DFT results

reaction SiH* → H* + Si* on CsCl-type RuSi(110)
functional: non-spin-polarized r2SCAN+rVV10//rev-vdW-DF2 in VASP
remark: the same calculation in rev-vdW-DF2 missed its lab check; these minima needn't be the lowest
forward barrier height from the neighboring reactant-side minimum to the saddle point: 0.196 eV
reverse barrier height measured from the first local minimum past the saddle point: 0.250 eV

the reaction MoCl4* + Si* → MoCl3* + SiCl* on tetragonal MoSi2(112)
functional: non-spin-polarized r2SCAN+rVV10//rev-vdW-DF2 in VASP
remark: the same calculation in rev-vdW-DF2 missed its lab check; these minima needn't be the lowest
forward barrier height from the neighboring reactant-side minimum to the saddle point: 0.779 eV
reverse barrier height measured from the first local minimum past the saddle point: 0.556 eV

the reaction MoO(NH)(OH)* → Mo(NH)(OH)* + O* on β-Mo2N(001)
functional: non-spin-polarized r2SCAN+rVV10//rev-vdW-DF2
remark: the same calculation in rev-vdW-DF2 missed its lab check; these minima needn't be the lowest
forward barrier height from the neighboring reactant-side minimum to the saddle point: 0.741 eV
reverse barrier height measured from the first local minimum past the saddle point: 0.302 eV

the reaction AlHI* → AlI* + H* on NiAl(110)
functional: non-spin-polarized r2SCAN+rVV10//rev-vdW-DF2
remark: the same calculation in rev-vdW-DF2 missed its lab check; these minima needn't be the lowest
forward barrier height from the neighboring reactant-side minimum to the saddle point: 0.060 eV
reverse barrier height measured from the first local minimum past the saddle point: 0.177 eV

reaction PhEt* → cyclo[C(CHCH3)CHCHCHCHCH]* + H* on Ru(0001), PhEt: ethylbenzene
functional: non-spin-polarized r2SCAN+rVV10//rev-vdW-DF2 in VASP
remark: the same calculation in rev-vdW-DF2 missed its lab check; these minima needn't be the lowest
forward barrier height from the neighboring reactant-side minimum to the saddle point: 0.079 eV
reverse barrier height measured from the first local minimum past the saddle point: 0.623 eV

elementary step Ir(C2H4)* + * → Ir* + C2H4* on Ir(211)
functional: non-spin-polarized r2SCAN+rVV10//rev-vdW-DF2
remark: the same calculation in rev-vdW-DF2 missed its lab check; these minima needn't be the lowest
forward barrier height from the neighboring reactant-side minimum to the saddle point: 0.145 eV
reverse barrier height measured from the first local minimum past the saddle point: 0.277 eV

reaction CH* → C* + H* on TaSi2(10-12)
functional: non-spin-polarized r2SCAN+rVV10//rev-vdW-DF2 in VASP
remark: the same calculation in rev-vdW-DF2 missed its lab check; these minima needn't be the lowest
forward barrier height from the neighboring reactant-side minimum to the saddle point: 1.387 eV
reverse barrier height measured from the first local minimum past the saddle point: 0.574 eV

reaction CH3C* → CH2C* + H* on ZrSi2(021)
functional: non-spin-polarized r2SCAN+rVV10//rev-vdW-DF2 in VASP
remark: the same calculation in rev-vdW-DF2 missed its lab check; these minima needn't be the lowest
forward barrier height from the neighboring reactant-side minimum to the saddle point: 0.234 eV
reverse barrier height measured from the first local minimum past the saddle point: 0.327 eV

the reaction SiH3Br* → SiH2Br* + H* on HfSi(210)
functional: non-spin-polarized r2SCAN+rVV10//rev-vdW-DF2
remark: the same calculation in rev-vdW-DF2 missed its lab check; these minima needn't be the lowest
forward barrier height from the neighboring reactant-side minimum to the saddle point: 0.164 eV
reverse barrier height measured from the first local minimum past the saddle point: 0.366 eV

surface reaction CH3CHCH_ads → CH2CHCH_ads + H_ads on single-crystal Cu(111)
functional: non-spin-polarized r2SCAN+rVV10//rev-vdW-DF2
remark: the same calculation in rev-vdW-DF2 missed its lab check; these minima needn't be the lowest
forward barrier height from the neighboring reactant-side minimum to the saddle point: 0.982 eV
reverse barrier height measured from the first local minimum past the saddle point: 0.680 eV

reaction Al(CH3)2ClF* → Al(CH3)2F* + Cl* on Al3Ti(110)
functional: non-spin-polarized r2SCAN+rVV10//rev-vdW-DF2
remark: the same calculation in rev-vdW-DF2 missed its lab check; these minima needn't be the lowest
forward barrier height from the neighboring reactant-side minimum to the saddle point: 0.146 eV
reverse barrier height measured from the first local minimum past the saddle point: 0.198 eV

the reaction SiH2Br* → SiHBr* + H* on TiSi(210)
functional: non-spin-polarized r2SCAN+rVV10//rev-vdW-DF2
remark: the same calculation in rev-vdW-DF2 missed its lab check; these minima needn't be the lowest
forward barrier height from the neighboring reactant-side minimum to the saddle point: 0.242 eV
reverse barrier height measured from the first local minimum past the saddle point: 0.133 eV

MoOF4(a) + BH2(a) → MoOF3(a) + BH2F(a) on a Mo(110) surface
functional: non-spin-polarized r2SCAN+rVV10//rev-vdW-DF2
remark: the same calculation in rev-vdW-DF2 missed its lab check; these minima needn't be the lowest
forward barrier height from the neighboring reactant-side minimum to the saddle point: 0.908 eV
reverse barrier height measured from the first local minimum past the saddle point: 0.823 eV

the reaction SiH3Cl* → SiH2Cl* + H* on tetragonal WSi2(112)
functional: non-spin-polarized r2SCAN+rVV10//rev-vdW-DF2
remark: the same calculation in rev-vdW-DF2 missed its lab check; these minima needn't be the lowest
forward barrier height from the neighboring reactant-side minimum to the saddle point: 0.247 eV
reverse barrier height measured from the first local minimum past the saddle point: 0.822 eV

breakup of surface-bound SiH3N(CH3)2 into adsorbed N(CH3)2 and SiH3 fragments on the (010) face of ScSi
functional: non-spin-polarized r2SCAN+rVV10//rev-vdW-DF2
remark: the same calculation in rev-vdW-DF2 missed its lab check; these minima needn't be the lowest
forward barrier height from the neighboring reactant-side minimum to the saddle point: 0.221 eV
reverse barrier height measured from the first local minimum past the saddle point: 0.403 eV

the reaction SiH2F* → SiH2* + F* on W(110)
functional: non-spin-polarized r2SCAN+rVV10//rev-vdW-DF2
remark: the same calculation in rev-vdW-DF2 missed its lab check; these minima needn't be the lowest
forward barrier height from the neighboring reactant-side minimum to the saddle point: 0.203 eV
reverse barrier height measured from the first local minimum past the saddle point: 0.291 eV

reaction ring-C6* → chain-C6* on δ-Ni2Si(100), chain-C6: a chain of bare carbon atoms, ring-C6: a ring of bare carbon atoms
functional: non-spin-polarized r2SCAN+rVV10//rev-vdW-DF2
remark: the same calculation in rev-vdW-DF2 missed its lab check; these minima needn't be the lowest
forward barrier height from the neighboring reactant-side minimum to the saddle point: 0.261 eV
reverse barrier height measured from the first local minimum past the saddle point: 0.827 eV

the reaction Ta(NH)Br2* → TaNBr2* + H* on ε-TaN(10-11)
functional: non-spin-polarized r2SCAN+rVV10//rev-vdW-DF2 in VASP
remark: the same calculation in rev-vdW-DF2 missed its lab check; these minima needn't be the lowest
forward barrier height from the neighboring reactant-side minimum to the saddle point: 1.058 eV
reverse barrier height measured from the first local minimum past the saddle point: 0.998 eV

reaction CCCC* → CCC* + C* on NiSi(111)
functional: non-spin-polarized r2SCAN+rVV10//rev-vdW-DF2
remark: the same calculation in rev-vdW-DF2 missed its lab check; these minima needn't be the lowest
forward barrier height from the neighboring reactant-side minimum to the saddle point: 0.773 eV
reverse barrier height measured from the first local minimum past the saddle point: -0.009 eV

surface reaction CH3C(C)CH_ads → CH3C(C)C_ads + H_ads on single-crystal Rh(111)
functional: non-spin-polarized r2SCAN+rVV10//rev-vdW-DF2
remark: the same calculation in rev-vdW-DF2 missed its lab check; these minima needn't be the lowest
forward barrier height from the neighboring reactant-side minimum to the saddle point: 0.719 eV
reverse barrier height measured from the first local minimum past the saddle point: 0.611 eV

reaction Ti(NH)F4* → Ti(NH)F3* + F* on TiN(100)
functional: non-spin-polarized r2SCAN+rVV10//rev-vdW-DF2
remark: the same calculation in rev-vdW-DF2 missed its lab check; these minima needn't be the lowest
forward barrier height from the neighboring reactant-side minimum to the saddle point: 1.334 eV
reverse barrier height measured from the first local minimum past the saddle point: 0.793 eV

reaction CH3CH* → CH3C* + H* on Al3Ta(110)
functional: non-spin-polarized r2SCAN+rVV10//rev-vdW-DF2
remark: the same calculation in rev-vdW-DF2 missed its lab check; these minima needn't be the lowest
forward barrier height from the neighboring reactant-side minimum to the saddle point: 0.573 eV
reverse barrier height measured from the first local minimum past the saddle point: 0.198 eV

the reaction cod* → cyclo[CH2CH2CHCHCH2CHCHCH]* + H* on θ-CuAl2(001), cod: 1,5-cyclooctadiene
functional: non-spin-polarized r2SCAN+rVV10//rev-vdW-DF2 in VASP
remark: the same calculation in rev-vdW-DF2 missed its lab check; these minima needn't be the lowest
forward barrier height from the neighboring reactant-side minimum to the saddle point: 0.824 eV
reverse barrier height measured from the first local minimum past the saddle point: 0.297 eV

reaction SiFI3* → SiFI2* + I* on NiSi2(111)
functional: non-spin-polarized r2SCAN+rVV10//rev-vdW-DF2 in VASP
remark: the same calculation in rev-vdW-DF2 missed its lab check; these minima needn't be the lowest
forward barrier height from the neighboring reactant-side minimum to the saddle point: 0.306 eV
reverse barrier height measured from the first local minimum past the saddle point: 1.554 eV

the reaction CCN* → CN* + C* on MnP-type RhSi(011)
functional: non-spin-polarized r2SCAN+rVV10//rev-vdW-DF2
remark: the same calculation in rev-vdW-DF2 missed its lab check; these minima needn't be the lowest
forward barrier height from the neighboring reactant-side minimum to the saddle point: 2.011 eV
reverse barrier height measured from the first local minimum past the saddle point: 0.533 eV